Simulation summary

(110)-oriented molybdenum with 3.6 × 10¹⁴ fluorine atoms/cm² added to its bare surface, recoil ejection of Mo from the surface, kick along the outward normal to the Mo atom, which has 10 Mo-Mo and 1 Mo-F bonds to the surface and lies 1.43 Å below the highest atom, 0.84 nm² cell at 0 K by r2SCAN -> mean Mo-Mo bond length between it and the surface before the kick 2.88 Å, d(Mo–F) for the bond to the surface before the kick 2.30 Å, net Bader charge of the kicked molybdenum atom prior to recoil 0.15 e, mean partial charge from Bader analysis on the fluorine attached to it before momentum transfer -0.73 e, mean partial charge from Bader analysis on the molybdenum attached to it before momentum transfer 0.08 e